{"formula": "Hf4InGaN2", "sg": "P-6m2", "xc": "PET-MAD-S 1.6 (machine-learned potential)", "energy of formation [eV per atom]": -1.18}